DFT results

compound	space group	system	functional	remark	result
hexagonal InAuZr (11-20) surface	P63/mmc	9.6 Å film	BLYP	-	E_vac − EF 3.57 eV
hexagonal Au5Ba (10-10) surface	P6/mmm	12.0 Å film	HISS	doubtful	D(E) averaged from about 0.2 eV below to about 0.2 eV above EF 0.293 states/eV per atom